First-principles data

When the initial complex formed between RhCl(CO)₂ and N₂H₄ in the gas phase before protolytic cleavage to Rh(NH₂NH)(CO)₂ and HCl (singlet) is calculated with ωB97X-D3(BJ), the Rh–Cl separation for the bond that undergoes scission in the reaction is 2.33 angstrom, the Rh-Cl Mayer bond order (bond broken by the reaction) is 0.69, the H–N separation for the bond that undergoes scission in the reaction is 1.02 angstrom, the H-N Mayer bond order (bond broken by the reaction) is 0.97, the d(Rh–N) for the bond formed by the reaction is 2.13 angstrom and the Rh-N MBO (bond formed on reaction) is 0.44. We ran ωB97X-D3(BJ) on gaseous RhCl2⁺ (quintet, cation of: rhodium dichloride) (remark: a ground state's spin is unsure) and found that its Rh(center)–Cl(ligand) distance is 2.148 angstrom and its Cl–Rh–Cl valence angle is 147 degrees. We ran ωB97X-D3(BJ) on the gas-phase abstraction TS for RhCl(CO)₂ + H → Rh(CO)₂ + HCl (doublet path) and found that its breaking rhodium–chlorine bond distance is 2.55 angstrom, its Mayer bond order (MBO) of the Rh–Cl bond being broken is 0.33, its length of the forming H–Cl bond is 1.31 angstrom and its MBO(H···Cl) for the bond being formed is 0.88. We ran PBE0-D3(BJ) on gaseous [RhCl(PF3)2]2 and found that its Rh-L bond length (L bound through Cl) is 2.388 angstrom, its Rh-L bond length (L bound through P) is 2.126 angstrom, its IAO partial charge of the central Rh atom is -0.01 e, its QTAIM atomic charge q(Rh) at the central atom is 0.17 e and its central atom–central atom distance is 3.537 angstrom. When the gas-phase reaction RhCl(CO)₂ + HCOOH → Rh(HCOO)(CO)₂ + HCl is calculated with ωB97X-D3(BJ), the distance between the Rh and Cl atoms of the reacting bond in the first reactant is 2.24 angstrom, the Mayer bond order in reactant 1 of the Rh–Cl bond involved in the reaction is 0.84, the Hirshfeld charge of Rh in the first reactant is 0.27 e, the d(H–O) of the reacting bond in the second reactant is 0.97 angstrom and the BO_Mayer(H–O) of the reacting bond in reactant 2 is 0.95. When the gas-phase protolysis Rh(C2H4)2(acac) + HCl → Rh(C2H4)2Cl + Hacac (Hacac: acetylacetone (enol), acac: acetylacetonate) is calculated with ωB97X-D3(BJ), the r_Rh–Cl (new bond in product 1) is 2.27 angstrom, the Mayer bond order of the first product's new rhodium–chlorine bond is 0.83, the partial atomic charge (Hirshfeld) on Rh in product 1 is 0.38 e, the interatomic distance R(H-O) of the newly created bond in the second product is 1.01 angstrom and the BO_Mayer(H–O) of the new bond in product 2 is 0.86. When the initial complex formed between RhCl(PF₃)₂ and HCOOH in the gas phase before protolytic cleavage to Rh(HCOO)(PF₃)₂ and HCl (singlet) is calculated with ωB97X-D3(BJ), the Rh–Cl separation for the bond that undergoes scission in the reaction is 2.36 angstrom, the Rh-Cl Mayer bond order (bond broken by the reaction) is 0.63, the H–O separation for the bond that undergoes scission in the reaction is 1.01 angstrom, the H-O Mayer bond order (bond broken by the reaction) is 0.83, the d(Rh–O) for the bond formed by the reaction is 2.15 angstrom and the Rh-O MBO (bond formed on reaction) is 0.25. When the gas-phase reaction RhCl₃ + HI → RhCl₂I + HCl is calculated with ωB97X-D3(BJ) (remark: a ground state's spin is unsure), the distance between the Rh and Cl atoms of the reacting bond in the first reactant is 2.16 angstrom, the Mayer bond order in reactant 1 of the Rh–Cl bond involved in the reaction is 1.09 and the Hirshfeld charge of Rh in the first reactant is 0.47 e. When the product-side complex on the gas-phase silylation pathway from RhCl(PF₃)₂ + Si₂H₆ to Rh(SiH₃)(PF₃)₂ + SiH₃Cl (singlet) is calculated with ωB97X-D3(BJ), the Rh–Cl separation for the bond that undergoes scission in the reaction is 3.31 angstrom, the Rh-Cl Mayer bond order (bond broken by the reaction) is 0.09, the breaking Si–Si bond length is 4.38 angstrom, the Mayer bond order of the Si-Si bond cleaved in the reaction is 0.02, the d(Rh–Si) for the bond formed by the reaction is 2.42 angstrom and the Rh-Si MBO (bond formed on reaction) is 0.83. When the prereaction complex for the ligand exchange RhCl(CO)₂(g) + SiH(CH₃)₃(g) → RhH(CO)₂(g) + SiCl(CH₃)₃(g) (singlet) is calculated with ωB97X-D3(BJ), the Rh–Cl separation for the bond that undergoes scission in the reaction is 2.32 angstrom, the Rh-Cl Mayer bond order (bond broken by the reaction) is 0.74, the Si–H separation for the bond that undergoes scission in the reaction is 1.61 angstrom, the Si-H Mayer bond order (bond broken by the reaction) is 0.51, the d(Rh–H) for the bond formed by the reaction is 1.69 angstrom and the Rh-H MBO (bond formed on reaction) is 0.41. When the pre-reaction complex of the gas-phase insertion RhCl(CO)₂ + SiF₂ → Rh(SiClF₂)(CO)₂ (singlet) is calculated with ωB97X-D3(BJ), the Rh–Cl separation for the bond that undergoes scission in the reaction is 2.32 angstrom, the Rh-Cl Mayer bond order (bond broken by the reaction) is 0.86, the d(Rh–Si) for the bond formed by the reaction is 2.16 angstrom, the Rh-Si MBO (bond formed on reaction) is 1.34, the d(Si–Cl) for the bond formed by the reaction is 4.49 angstrom and the Si-Cl MBO (bond formed on reaction) is 0.09. When the gas-phase ligand-exchange reaction RhCl(PF₃)₂ + SiH₃N(CH₃)₂ → Rh(N(CH₃)₂)(PF₃)₂ + SiH₃Cl is calculated with ωB97X-D3(BJ), the distance between the Rh and Cl atoms of the reacting bond in the first reactant is 2.26 angstrom, the Mayer bond order in reactant 1 of the Rh–Cl bond involved in the reaction is 0.86, the Hirshfeld charge of Rh in the first reactant is 0.13 e, the d(Si–N) of the reacting bond in the second reactant is 1.72 angstrom, the BO_Mayer(Si–N) of the reacting bond in reactant 2 is 1.11 and the net atomic charge of Si in the second reactant from Hirshfeld analysis is 0.34 e. We ran ωB97X-D3(BJ) on the transition state of the gas-phase protolysis RhCl(CO)2 + (CH3)2NNH2 → Rh(CH3N(CH3)NH)(CO)2 + HCl (singlet path) and found that its breaking rhodium–chlorine bond distance is 3.51 angstrom, its Mayer bond order (MBO) of the Rh–Cl bond being broken is 0.10, its breaking hydrogen–nitrogen bond distance is 1.11 angstrom, its Mayer bond order (MBO) of the H–N bond being broken is 0.67, its length of the forming Rh–N bond is 2.05 angstrom and its MBO(Rh···N) for the bond being formed is 0.84. When the pre-reactive complex of the abstraction RhCl(PF₃)₂ + SiCl₃ → Rh(PF₃)₂ + SiCl₄ in the gas phase (doublet) is calculated with ωB97X-D3(BJ), the Rh–Cl separation for the bond that undergoes scission in the reaction is 2.27 angstrom, the Rh-Cl Mayer bond order (bond broken by the reaction) is 1.01, the d(Si–Cl) for the bond formed by the reaction is 3.21 angstrom and the Si-Cl MBO (bond formed on reaction) is 0.00. When the activated complex in the gas-phase protolytic reaction RhCl(CO)₂ + CH₃CH(CH₃)OH → Rh(CH₃CH(CH₃)O)(CO)₂ + HCl (singlet path) is calculated with ωB97X-D3(BJ), the breaking rhodium–chlorine bond distance is 3.59 angstrom, the Mayer bond order (MBO) of the Rh–Cl bond being broken is 0.09, the breaking hydrogen–oxygen bond distance is 1.24 angstrom, the Mayer bond order (MBO) of the H–O bond being broken is 0.37, the length of the forming Rh–O bond is 2.02 angstrom and the MBO(Rh···O) for the bond being formed is 0.47. When the protonolysis channel of the gas-phase RhCl(CO)₂ + (CH₃)₃CNH₂ reaction leading to Rh((CH₃)₃CNH)(CO)₂ + HCl is calculated with ωB97X-D3(BJ), the distance between the Rh and Cl atoms of the reacting bond in the first reactant is 2.24 angstrom, the Mayer bond order in reactant 1 of the Rh–Cl bond involved in the reaction is 0.84, the Hirshfeld charge of Rh in the first reactant is 0.27 e, the d(H–N) of the reacting bond in the second reactant is 1.02 angstrom and the BO_Mayer(H–N) of the reacting bond in reactant 2 is 0.99.